formula	space group	system	theory	remark	result
SrLa3Au4	P4/mmm	-	HSE	-	density of states N(E) averaged over approximately E_F ± 0.4 eV 0.622 states/eV per atom
As2 Cs2 In2 O1	C2/m	-	r²SCAN	-	unit-cell parameter a 13.21 Å; length of lattice vector b 4.364 Å; unit-cell parameter c 8.535 Å
hexagonal C40 TiSi2	-	Cd incorporated on the Si sublattice (CdSi), 16.7% Cd substitution	HISS	-	density of states N(E) averaged over approximately E_F ± 0.4 eV 0.438 states/eV per atom
Mo1 Pt3	P63/mmc	-	HSE	doubtful: it includes the strain energy of another functional's geometry	formation enthalpy -0.27 eV atom⁻¹
HfSbSe4	C2/m	sheet, 2 layers	r²SCAN+D3(BJ)	-	theoretical E_g 0.00 eV
Sn1 Te2	C2/m	Sb incorporated on the Te sublattice (SbTe), substituted fraction x = 1/16	LDA	doubtful	substitution energy 0.31 eV
Nb1 S2 Se2 Sn1	P-3m1	-	r²SCAN+SOC	-	density of states N(E) averaged over approximately E_F ± 0.4 eV 0.302 states/eV per atom
O6 Sc2 V1 Zn1	P1	N incorporated on the O sublattice (N_O) (site 3 of 6), substituted fraction x = 1/18	r²SCAN+rVV10	-	net spin magnetic moment per cell 2 μ_B; maximum spin magnetic moment on a single atom 0.786 μ_B
fergusonite YTaO4	C2/c	Cu incorporated on the Ta sublattice (CuTa), 25% Cu substitution	HSE12s	-	net spin magnetic moment per cell 2 μ_B; maximum spin magnetic moment on a single atom 0.777 μ_B
BaCdP2O7	P-1	F substituting for O (site 2 of 7), 1 in 28	HISS	-	theoretical largest gap near E_F 4.011 eV; theoretical HOMO-LUMO energy gap ΔE_HL 1.568 eV; net spin magnetic moment per cell 1 μ_B; maximum spin magnetic moment on a single atom 0.132 μ_B
Ag1 Hf1 Zr1	P4/nmm	neutral vacancy on the Hf sublattice (VHf), 24 atoms per supercell	HSE03	-	density of states N(E) averaged over approximately E_F ± 0.4 eV 0.757 states/eV per atom
BaZnGa	P-6m2	-	r²SCAN	-	density of states N(E) averaged over approximately E_F ± 0.4 eV 0.773 states/eV per atom
Co1 P1 Se1	P213	neutral vacancy on the Se sublattice (VSe), 48 atoms per supercell	GGA-PBEsol	-	theoretical HOMO-LUMO energy gap ΔE_HL 0.163 eV
MoWRh4	P-1	-	GGA-PBEsol	-	formation enthalpy -0.27 eV atom⁻¹
Pt3 Sb2	Ibam	-	HSE	doubtful: it includes the strain energy of another functional's geometry	formation enthalpy -0.52 eV atom⁻¹
SrAg3Al2	P6/mmm	La substituting for Sr, 25% La	SOGGA	-	density of states N(E) averaged over approximately E_F ± 0.4 eV 0.499 states/eV per atom
As2 Ge1 Mg1	I-42d	Si incorporated on the Ge sublattice (SiGe), substituted fraction x = 1/8	r²SCAN	-	substitution energy -0.23 eV
Al3 In1 P2 Sb2	C2	-	r²SCAN	-	formation enthalpy -0.42 eV atom⁻¹
Pt2Si	P31m	Mg substituting for Si (site 1 of 2), 1 in 9	MS-B86bl	-	density of states N(E) averaged over approximately E_F ± 0.4 eV 0.301 states/eV per atom
Cl3 Mn1 Na1 (10-11) surface	R-3	d_slab = 21.6 Å	r²SCAN	-	maximum spin magnetic moment on a single atom 4.573 μ_B
Ag1 K2 Rb3 Sb2	R-3m	neutral vacancy on the Rb sublattice (VRb) (next to 6 K, 2 Rb and 6 Sb), 32-atom supercell, elemental reference states	MACE-MPA-0 (machine-learned potential)	-	ΔE_f 0.34 eV
L12 FePd3	-	Si incorporated on the Pd sublattice (SiPd), substituted fraction x = 1/24	GGA-PBEsol	doubtful: the average over energy may be far from the value at the Fermi level itself, and can even change the other way	density of states N(E) averaged over approximately E_F ± 0.4 eV 1.015 states/eV per atom; degree of spin polarisation around E_F -59.10 %
O7 Sc2 V2 (010) surface	C2/m	d_slab = 4.4 Å	r²SCAN+SOC	doubtful: the gap is so narrow that the bands may be crossed or inverted	theoretical E_g 0.14 eV
In1 Na1 Se2 (11-20) surface	R-3m	d_slab = 7.9 Å	LAK	doubtful: it includes the strain energy of another functional's geometry	surface energy γ 0.28 J/m2
Ge3 Pt5 Si2 Ti5	Cm	P incorporated on the Si sublattice (PSi) (site 2 of 2), substituted fraction x = 1/6	GGA-PBEsol	doubtful: the moment doesn't fit the electron count, so bands are partly filled on this k-mesh	net spin magnetic moment per cell 0.578 μ_B; maximum spin magnetic moment on a single atom 0.098 μ_B
K1 Mn1 Sb1	P4/nmm	-	SCAN+rVV10	not the ground state	magnetic moment per atom 1.54 μ_B/atom
O4 Ti1 V1	I41md	-	rSCAN	doubtful: it includes the strain energy of another functional's geometry	formation enthalpy -3.01 eV atom⁻¹
ordered In0.25Al0.75P	R3m	neutral vacancy on the P sublattice (VP) (site 2 of 4), 32 atoms per supercell	HSE	doubtful	theoretical largest gap near E_F 0.607 eV; net spin magnetic moment per cell 0.250 μ_B; maximum spin magnetic moment on a single atom 0.020 μ_B
Fr1 H1 Po1	Amm2	-	GGA-PBEsol	-	mean atomic volume 37.0 Å³ per atom
Al2 La1 Zn2	I4/mmm	Ga incorporated on the Al sublattice (GaAl), substituted fraction x = 1/10	GGA-PBEsol	-	density of states N(E) averaged over approximately E_F ± 0.4 eV 0.321 states/eV per atom
La2 Pd1 Pt1 (11-20) surface	R-3m	d_slab = 8.4 Å	GGA-PBEsol	-	work function Φ 3.35 eV
Ge2 W1	I4/mmm	Ni incorporated on the Ge sublattice (NiGe), 25% Ni substitution	HSE	-	density of states N(E) averaged over approximately E_F ± 0.4 eV 0.653 states/eV per atom